rhombohedral PdCu in R-3m, No. 166 | rSCAN | mean density of states in a window of roughly ±0.4 eV centred on EF 1.022 states/eV per atom
trigonal Ta2Nb3WC6 in P3m1, No. 156 | r²SCAN | mean density of states in a window of roughly ±0.4 eV centred on EF 0.364 states/eV per atom
V6GeSn5 in P3m1 | r²SCAN (remark: doubtful) | mean density of states in a window of roughly ±0.4 eV centred on EF 0.650 states/eV per atom | electron spin polarization in an energy window around EF -2.08 % | maximum spin magnetic moment on a single atom 2.491 Bohr magnetons
ScNi3Al4 in Im-3m | WC | mean density of states in a window of roughly ±0.4 eV centred on EF 0.816 states/eV per atom
trigonal NiRu3Cu8 in P-3m1, No. 164 | PBEsol+SOC | mean density of states in a window of roughly ±0.4 eV centred on EF 0.749 states/eV per atom
monoclinic BaLaAu2Sn2 in C2/m, No. 12 | WC | mean density of states in a window of roughly ±0.4 eV centred on EF 0.432 states/eV per atom
tetragonal YLuZnIn in I4/mmm, No. 139 | PBEsol | mean density of states in a window of roughly ±0.4 eV centred on EF 0.633 states/eV per atom | G_Hill 38.27 GPa | modulus of elasticity (Hill average) 97.03 GPa | largest normal-mode wavenumber at the simulation cell's Brillouin-zone center 174.4 cm^-1 | enthalpy of mixing ΔH_mix from the P4/mmm end members Y2ZnIn and Lu2ZnIn 0.797 meV atom⁻¹ | ν (Hill average) 0.268
tetragonal Mn2FeOsSi8 in I4/mmm, No. 139 | r²SCAN | mean density of states in a window of roughly ±0.4 eV centred on EF 0.394 states/eV per atom | largest normal-mode wavenumber at the simulation cell's Brillouin-zone center 551.3 cm^-1
orthorhombic Ta3VNb2Ru2 in Fmmm, No. 69 | r²SCAN | mean density of states in a window of roughly ±0.4 eV centred on EF 0.572 states/eV per atom | largest normal-mode wavenumber at the simulation cell's Brillouin-zone center 274.5 cm^-1 | enthalpy of mixing ΔH_mix from the P4/mmm end members Ta2NbRu and V2NbRu 29.09 meV atom⁻¹
B20 RhSn | PBEsol | mean density of states in a window of roughly ±0.4 eV centred on EF 0.376 states/eV per atom
Ca2FeCo3Si2P2 in C2 | PBEsol | mean density of states in a window of roughly ±0.4 eV centred on EF 0.538 states/eV per atom | G_Hill 95.83 GPa | modulus of elasticity (Hill average) 230.4 GPa | largest normal-mode wavenumber at the simulation cell's Brillouin-zone center 413.3 cm^-1 | enthalpy of mixing ΔH_mix from the I4mm end members CaCo2SiP and CaFe2SiP -12.94 meV atom⁻¹ | ν (Hill average) 0.202
orthorhombic Ir6Zn3Al2Ga in Immm, No. 71, +1.2% shear strain between [001] and [010] | HSE06 | mean density of states in a window of roughly ±0.4 eV centred on EF 0.194 states/eV per atom | strain energy 0.838 meV atom⁻¹ | shear stress 1.646 GPa
Y6BiO12 in R-3, -0.8% uniaxial strain along [0001] | HSE06 | mean density of states in a window of roughly ±0.4 eV centred on EF 0.466 states/eV per atom | strain energy 0.604 meV atom⁻¹ | uniaxial normal stress (compression negative) -1.744 GPa
Hf8Ir2AgAu in I4/mmm | mBEEF | mean density of states in a window of roughly ±0.4 eV centred on EF 0.550 states/eV per atom | enthalpy of mixing ΔH_mix from the P4/mmm end members Hf4IrAu and Hf4IrAg -1.432 meV atom⁻¹
GaAl5N5P in P3m1, +3% biaxial strain in the (0001) plane, other dimensions held | HSE06 | mean density of states in a window of roughly ±0.4 eV centred on EF 0.024 states/eV per atom
trigonal ordered Ga2.5Al0.5As2N in P3m1, No. 156 | LDA | mean density of states in a window of roughly ±0.4 eV centred on EF 0.094 states/eV per atom